Crystal	Space group	Case	Method	Remark	Result
BaAg2SnSe3S	P1	-	HSE06+SOC	-	undoped carriers of each sign (600 K) 1.1e+15 per cm³; undoped carriers of each sign (900 K) 5.3e+16 per cm³
B2 AgZn	-	3d core orbital of silver, reference: silver, in space group 225	r2SCAN	-	binding energy from the Fermi level 368.95 eV; binding energy shift 0.65 eV; initial state part of the shift 0.72 eV; screening part of the shift -0.07 eV
Ca2(SO3)(SO4)	P-1	p-type conduction	HSE06+SOC	The holes are so heavy that they may hop rather than move in bands, which the calculation assumes	Seebeck coefficient at 600 K (doping 1e+18 per cm³) 753 μV/K; Seebeck coefficient at 600 K (doping 1e+19 per cm³) 554 μV/K; Seebeck coefficient at 600 K (doping 1e+20 per cm³) 356 μV/K; Seebeck coefficient at 600 K (doping 1e+21 per cm³) 159 μV/K
Ag2HgSiS4	I-42m	-	r2SCAN	signs depend on the cell's orientation	ions' part of the Pockels coefficient (r63) 3.98 pm/V; ions' part of the Pockels coefficient (r41) 3.54 pm/V
BaAuSe3	P21/m	electrons in the conduction band	HSE06+SOC	-	Seebeck coefficient at 300 K (doping 1e+18 per cm³) -3 μV/K; Seebeck coefficient at 300 K (doping 1e+19 per cm³) -3 μV/K; Seebeck coefficient at 300 K (doping 1e+20 per cm³) -1 μV/K; Seebeck coefficient at 300 K (doping 1e+21 per cm³) 3 μV/K
KCu3S2	C2/m	-	r2SCAN	-	nearest neighbours (Cu–S) 2.22 Å; nearest neighbours (K–S) 3.20 Å
LiCaSb	Pnma	-	r2SCAN	-	electronic permittivity 9.03; ionic permittivity 7.64; refractive index 3.01; birefringence 0.039; reflectance below the gap 0.251; electronic polarisability 12.8 Å³ per formula unit
BaCuSi2P3	P21/m	p-type conduction	r2SCAN+SOC	The undoped crystal's own electrons and holes change the coefficient by 10 μV/K or more up to 10¹⁸ per cm³ at 900 K, and the second set's often at heavier doping and lower temperature too. Those values hang on the gap, and on giving electrons and holes the same relaxation time. r2SCAN usually makes a gap too narrow. HSE06 gives these bands a gap of 1.13 eV	Seebeck coefficient at 900 K (doping 1e+18 per cm³) 299 μV/K; Seebeck coefficient at 900 K (doping 1e+19 per cm³) 417 μV/K; Seebeck coefficient at 900 K (doping 1e+20 per cm³) 234 μV/K; Seebeck coefficient at 900 K (doping 1e+21 per cm³) 87 μV/K
K2SrCdSb2	Pmc21	electrons	HSE06+SOC	-	Seebeck coefficient at 600 K (doping 1e+18 per cm³) -340 μV/K; Seebeck coefficient at 600 K (doping 1e+19 per cm³) -164 μV/K; Seebeck coefficient at 600 K (doping 1e+20 per cm³) -66 μV/K
BaTiIrO6	P312	at 600 K	r2SCAN	-	frequency below which heat is carried (50%) 46 cm-1; frequency below which heat is carried (90%) 143 cm-1
cubic VFeSb	-	-	r2SCAN	may be too low, without LO-TO splitting	highest phonon frequency 301 cm-1
rock-salt KBr	-	p-type conduction	HSE06+SOC	-	highest power factor over relaxation time (300 K) 10 ×10¹⁰ W/(m K² s); highest power factor over relaxation time (600 K) 25 ×10¹⁰ W/(m K² s); highest power factor over relaxation time (900 K) 33 ×10¹⁰ W/(m K² s)
BaLa2WO7	P21/c	-	r2SCAN	-	rms displacement along one axis at 298 K (Ba) 0.089 Å; rms displacement along one axis at 298 K (La) 0.072 Å; rms displacement along one axis at 298 K (W) 0.063 Å; rms displacement along one axis at 298 K (O) 0.092 Å
GaPO4	C2221	holes	r2SCAN+SOC	The holes are so heavy that they may hop rather than move in bands, which the calculation assumes	Seebeck coefficient at 600 K (doping 1e+18 per cm³) 840 μV/K; Seebeck coefficient at 600 K (doping 1e+19 per cm³) 642 μV/K; Seebeck coefficient at 600 K (doping 1e+20 per cm³) 443 μV/K; Seebeck coefficient at 600 K (doping 1e+21 per cm³) 246 μV/K
SrP3	C2/m	at 600 K	r2SCAN	-	frequency below which heat is carried (50%) 47 cm-1; frequency below which heat is carried (90%) 112 cm-1
Fe3OF5	C2/m	-	r2SCAN+U and HSE06	-	static permittivity 8.2
layered LiRhO2	-	-	r2SCAN	-	rms displacement at 298 K (Li, c) 0.117 Å; rms displacement at 298 K (Li, perpendicular to c) 0.157 Å; rms displacement at 298 K (Rh, c) 0.069 Å; rms displacement at 298 K (Rh, perpendicular to c) 0.054 Å; rms displacement at 298 K (O, c) 0.081 Å; rms displacement at 298 K (O, perpendicular to c) 0.074 Å
cubic Hf3N4	-	-	HSE06	-	electronic permittivity 9.24; refractive index 3.04; birefringence 0.000; reflectance below the gap 0.255; electronic polarisability 13.2 Å³ per formula unit
Ag4Hg3Sn2Se9	P1	p-type conduction	HSE06+SOC	-	highest power factor over relaxation time (300 K) 5.4 ×10¹⁰ W/(m K² s); highest power factor over relaxation time (600 K) 16 ×10¹⁰ W/(m K² s); highest power factor over relaxation time (900 K) 23 ×10¹⁰ W/(m K² s)
Zr2Ni2InSb	I-42d	-	HSE06+SOC	-	undoped conductivity over relaxation time (300 K) 7.1e-05 ×10¹⁸ per Ω m s; undoped conductivity over relaxation time (600 K) 0.061 ×10¹⁸ per Ω m s; undoped conductivity over relaxation time (900 K) 0.72 ×10¹⁸ per Ω m s
HoPtSb	F-43m	-	r2SCAN+SOC	The undoped crystal's own electrons and holes change the coefficient by 10 μV/K or more up to 10¹⁹ per cm³ at 600 K and up to 10¹⁹ at 900 K, and the second set's often at heavier doping and lower temperature too. Those values hang on the gap, and on giving electrons and holes the same relaxation time. In the DFT code and without spin-orbit coupling, HSE06 gives these bands a gap of 0.74 eV	undoped Seebeck coefficient (300 K) -162 μV/K; undoped Seebeck coefficient (600 K) -33 μV/K; undoped Seebeck coefficient (900 K) 20 μV/K
Sr6GaN5	P63/mcm	-	r2SCAN	-	electron Frohlich coupling 1.15; electron polaron binding 57 meV; electron polaron mass 0.41 m_e; hole Frohlich coupling 3.06; hole polaron binding 154 meV; hole polaron mass 4.4 m_e
HfTi3N4	Cmmm	-	r2SCAN	-	highest phonon frequency 630 cm-1; mean phonon frequency 368 cm-1; Debye temperature of the mean phonon frequency 706 K; widest phonon gap 164 cm-1; zero point energy 68.5 meV/atom; isochoric specific heat at 298 K 0.399 J/(g K)
BaFe(BO3)2	P-1	-	r2SCAN+U and HSE06	-	strongest infrared line 1122 cm-1; strongest infrared line's intensity 5652 km/mol; total infrared intensity 12804 km/mol; highest polar longitudinal frequency 1375 cm-1